DFT results

Task: estimate the r2SCAN result for Rh3Fe5 [Cmmm, No. 65].
Answer: permittivity at 633 nm (ε1) 3.2 and permittivity at 633 nm (ε2) 24

Task: estimate the r2SCAN result for Ag2LaBa [P2_1/m, No. 11].
Answer: permittivity at 633 nm (ε1) -4.8 and permittivity at 633 nm (ε2) 11

Q: What does r2SCAN give for AlGa3Ba2 [Fmmm, No. 69]?
A: The permittivity at 633 nm (ε1) is 1.8 and the permittivity at 633 nm (ε2) is 5.1.

Q: What does r2SCAN give for Sc6Ni2In [Immm]?
A: The permittivity at 633 nm (ε1) is -2.6 and the permittivity at 633 nm (ε2) is 17.

Q: What does r2SCAN give for Rh2Mg [Cm, No. 8]?
A: The permittivity at 633 nm (ε1) is -13 and the permittivity at 633 nm (ε2) is 26.

Q: What does r2SCAN give for SnAlZr10Sb4 [I422, No. 97]?
A: The permittivity at 633 nm (ε1) is 0.84 and the permittivity at 633 nm (ε2) is 16.

Q: What does r2SCAN give for ScPdBaS3 [Cmcm, No. 63]?
A: The permittivity at 633 nm (ε1) is 7.3 and the permittivity at 633 nm (ε2) is 2.6.

Task: estimate the r2SCAN result for AlZn6Ti [Cmmm, No. 65].
Answer: permittivity at 633 nm (ε1) -2.9 and permittivity at 633 nm (ε2) 36